{"formula": "3-layer MoSe2 with AbA BcB CaC stacking", "case": "sites lettered from the bottom, anions in capitals, doped by two symmetric gates, carriers at 300 K, atoms held fixed, steps are vacuum above minus below, each extrapolated to the plane midway between the outermost atoms", "xc": "rev-vdW-DF2 with spin-orbit coupling", "remark": "the same calculation in r2SCAN+rVV10 missed its lab check", "electrostatic potential step Δφ at a 2D hole density of 3×10¹³ cm⁻² [mV]": -48.6, "electrostatic potential step Δφ at a 2D hole density of 1×10¹³ cm⁻² [mV]": -87.7, "electrostatic potential step Δφ at a 2D hole density of 0.3×10¹³ cm⁻² [mV]": -102.4, "built-in potential step without free carriers [mV]": -109.0, "potential step ΔV at 0.3×10¹³ cm⁻² electron doping [mV]": -99.8, "potential step ΔV at 1×10¹³ cm⁻² electron doping [mV]": -80.6}